| Formula | Space group | Method | Result |
|---|---|---|---|
| Ba<sub>3</sub>ThB<sub>24</sub> | Im-3m | r2SCAN | modulus of elasticity in shear 146 GPa; Young's modulus 338 GPa |
| Ca<sub>9</sub>Mg<sub>4</sub>Sb<sub>9</sub> | Pbam | r2SCAN | modulus of elasticity in shear 22 GPa; Young's modulus 56 GPa |
| Mg<sub>9</sub>Sb<sub>2</sub>Te<sub>6</sub> | P-3m1 | r2SCAN+rVV10 | modulus of elasticity in shear 22 GPa; Young's modulus 58 GPa |
| Mn<sub>3</sub>Pd<sub>6</sub>Pb | P4/mmm | r2SCAN | modulus of elasticity in shear 57 GPa; Young's modulus 150 GPa |
| Er3Zn4Si4 | Immm | r2SCAN | modulus of elasticity in shear 63 GPa; Young's modulus 156 GPa |
| D022 TaGa<sub>3</sub> | - | r2SCAN | modulus of elasticity in shear 94 GPa; Young's modulus 231 GPa |
| Li7Pt2Ag9Sn6 | P3m1 | r2SCAN | modulus of elasticity in shear 33 GPa; Young's modulus 85 GPa |
| MnAs | Fm-3m | r2SCAN | modulus of elasticity in shear 43 GPa |